Computed values

r2SCAN with independent particles and HSE06's gap, at 589 nm gives scheelite-type PbWO4 [I41/a] (on the r2SCAN structure) a refractive index of 2.23 and a birefringence of 0.0708. As measured, it has a refractive index of 2.3 (single crystal) and a size of the birefringence of 0.08 (stolzite, at 589 nm).
r2SCAN+D3 gives akermanite Ca₂MgSi₂O₇ (remark: of the electrons alone, at long wavelengths) a refractive index of 1.66 and a birefringence of 0.00825. As measured, Ca2MgSi2O7 (P-421m) has a refractive index of 1.65 (akermanite, at 589 nm, single value) and a size of the birefringence of 0.008 (åkermanite, at 589 nm, approximate value).
HSE06 gives scheelite SrWO₄ (remark: of the electrons alone, at long wavelengths) a refractive index of 1.78 and a birefringence of 0.00596. Experiment gives it a refractive index of 1.8947 (scheelite, single crystal, at 589.3 nm, in the basal plane, minimum deviation prism).
B3LYP predicts that rock-salt LiBr [Fm-3m] (remark: of the electrons alone, at long wavelengths) has a refractive index of 1.77 and a birefringence of 0.000. In the lab, LiBr (Fm-3m) shows a refractive index of 1.784 (cubic, at 589 nm).
HSE06 gives zinc-blende BP [F-43m] (remark: of the electrons alone, at long wavelengths) a refractive index of 2.89 and a birefringence of 0.000. When BP (F-43m) is measured, the refractive index is 3.1 (at 589 nm).
HSEsol predicts that wurtzite ZnS [P63mc] (remark: of the electrons alone, at long wavelengths) has a refractive index of 2.28 and a birefringence of 0.0206. In experiments on ZnS (phase not stated), the refractive index is 2.356 (Ag-activated). In experiments on ZnS (wurtzite, P63mc), the size of the birefringence is 0.02.
B3LYP gives wurtzite AlN [P63mc] (remark: of the electrons alone, at long wavelengths) a refractive index of 2.01 and a birefringence of 0.0392. When it is measured, the refractive index is 2.2 (wurtzite, 300 K).
HSE06 gives monoclinic BaTi₅O₁₁ [P2₁/c] (remark: of the electrons alone, at long wavelengths) a refractive index of 2.21 and a birefringence of 0.0611.
r2SCAN with independent particles and HSE06's gap, at long wavelengths gives geikielite (MgTiO₃) [R-3] (geometry: r2SCAN) a refractive index of 2.05 and a birefringence of 0.167. In experiments on it, the refractive index is 2.19 (geikielite (hexagonal), mean index).
r2SCAN0 predicts that zabuyelite (Li₂CO₃) (remark: of the electrons alone, at long wavelengths) has a refractive index of 1.50 and a birefringence of 0.129. In experiments on it, the refractive index is 1.43 (monoclinic, at 589 nm, lower of two listed values).
HSE06 predicts that alpha-Li₃BO₃ (remark: of the electrons alone, at long wavelengths) has a refractive index of 1.57 and a birefringence of 0.0695.
GGA-PBEsol predicts that tetragonal ZrO₂ [P4₂/nmc] (geometry: r2SCAN) (remark: on the structure from r²SCAN, of the electrons alone, at long wavelengths) has a refractive index of 2.36 and a birefringence of 0.146. As measured, ZrO2 (phase not stated) has a size of the birefringence of 0.07. As measured, ZrO2 (tetragonal, P42/nmc) has a refractive index of 2.05 (film, visible region, approximate).